Computed values

Q: What does DFT (r2SCAN) give for the Va_Mg⁰ defect (site 2 of 3) in Ca1 Mg6 O8 V1 [#123] (32 atoms per supercell) (remark: doubtful: the cell's symmetry or starting geometry may have kept it from a lower structure)?
A: The average displacement of first-nearest-neighbor atoms away from the defect site is 0.186 Å and the maximum displacement of a host atom from its unrelaxed position is 0.276 Å.

Q: What does DFT (r2SCAN) give for the Al_Sc⁰ defect (next to 1 Ag, 3 Al and 4 Ga) in Ag1 Al1 Ga2 Sc4 [#166] (32 atoms per supercell)?
A: The average displacement of first-nearest-neighbor atoms away from the defect site is -0.064 Å and the maximum displacement of a host atom from its unrelaxed position is 0.246 Å.

Task: estimate the DFT (r2SCAN) result for the v_Ti⁰ defect in C1 N1 Ti6 [#163] (48 atoms per supercell).
Answer: average displacement of first-nearest-neighbor atoms away from the defect site -0.051 Å and maximum displacement of a host atom from its unrelaxed position 0.126 Å

Q: What does r2SCAN+rVV10 give for the v_Mo⁰ defect in Mo2 S8 Sn1 Ta1 [#187] (36 atoms per supercell)?
A: The average displacement of first-nearest-neighbor atoms away from the defect site is 0.080 Å and the maximum displacement of a host atom from its unrelaxed position is 0.339 Å.